- IrFeCaP2 [I-4m2], (100) slab, 5.8 Å thick film: DFT (PBEsol) mean distance to the nearest neighbour 2.337 Å, distance between the film's outermost nuclei 4.585 Å
- FeAuSb4 [P21/c], (010) surface, 9.6 Å film: DFT (PBEsol) mean distance to the nearest neighbour 2.532 Å, distance between the film's outermost nuclei 7.641 Å, shortest distance between two atoms 2.430 Å
- Pt3V [P6_3/mmc], (0001) slab, 8.9 Å thick film: r2SCAN meta-GGA mean distance to the nearest neighbour 2.656 Å, distance between the film's outermost nuclei 6.706 Å, shortest distance between two atoms 2.654 Å
- AlInSe2 [P-1], (110) slab, 14.1 Å thick film: DFT (PBEsol) mean distance to the nearest neighbour 2.527 Å, distance between the film's outermost nuclei 13.08 Å, shortest distance between two atoms 2.270 Å
- LiTl2TiCl6 [P-3m1], (10-10) surface, 17.8 Å film: HSE06 hybrid DFT mean distance to the nearest neighbour 2.599 Å, distance between the film's outermost nuclei 16.15 Å, shortest distance between two atoms 2.367 Å
- Bi2ZrHf3As2 [P3m1], (11-20) slab, 7.8 Å thick film: r2SCAN meta-GGA mean distance to the nearest neighbour 2.693 Å, distance between the film's outermost nuclei 6.648 Å, shortest distance between two atoms 2.562 Å
- CuCrS2 [R3m], (11-20) surface, 5.2 Å film: DFT (PBEsol) mean distance to the nearest neighbour 2.232 Å, distance between the film's outermost nuclei 3.686 Å, shortest distance between two atoms 2.175 Å
- YCaSe2F [P4/nmm], (100) slab, 4.0 Å thick film: r2SCAN meta-GGA mean distance to the nearest neighbour 2.475 Å, distance between the film's outermost nuclei 3.073 Å, shortest distance between two atoms 2.211 Å
- Mo2WNb3 [Cmmm], (100) slab, 4.5 Å thick film: r2SCAN meta-GGA mean distance to the nearest neighbour 2.636 Å, distance between the film's outermost nuclei 2.822 Å, shortest distance between two atoms 2.595 Å
- Sn3Cu2 [P6_3/mmc], (0001) slab, 18.8 Å thick film: r2SCAN meta-GGA mean distance to the nearest neighbour 2.634 Å, distance between the film's outermost nuclei 17.27 Å, shortest distance between two atoms 2.506 Å
- CuTiHf [P4/nmm], (001) slab, 10.6 Å thick film: r2SCAN meta-GGA mean distance to the nearest neighbour 2.704 Å, distance between the film's outermost nuclei 8.349 Å, shortest distance between two atoms 2.648 Å
- CuNi, (001)-oriented slab, approximately 8 Å in thickness, {10-11}-oriented in the parent hexagonal frame, cobalt in place of the outermost copper: DFT (PBEsol) (remark: doubtful: the cells may differ in a second way, such as a distortion that only some of them made, so their differences needn't come from the stated change) mean distance to the nearest neighbour 2.418 Å, height between the outermost atoms 5.917 Å, distance from a replaced site to the nearest atom of the rest of the film 2.381 Å
- tetragonal scheelite VBiO4 [I4_1/a], (101) slab, 9.3 Å thick film: r2SCAN meta-GGA mean distance to the nearest neighbour 1.787 Å, distance between the film's outermost nuclei 8.517 Å, shortest distance between two atoms 1.646 Å
- TiHf2Se6 [P-31m], two-dimensional crystal, 1L: HSE06+D3 mean distance to the nearest neighbour 2.589 Å, height between the outermost atoms 3.085 Å, lattice constant a 6.370 Å
- Mg2Y3In [P4/mmm], (110) surface, 5.3 Å film: r2SCAN meta-GGA mean distance to the nearest neighbour 3.165 Å, distance between the film's outermost nuclei 3.320 Å, shortest distance between two atoms 3.149 Å
- Bi3Te2Se2 [C2/m], (110) surface, 4.2 Å film: r2SCAN meta-GGA mean distance to the nearest neighbour 2.789 Å, distance between the film's outermost nuclei 2.696 Å, shortest distance between two atoms 2.714 Å